Computed values

rhombohedral AsTe2 in R-3m / OFR2 / N(E) within ~0.2 eV of EF 0.805 states/eV per atom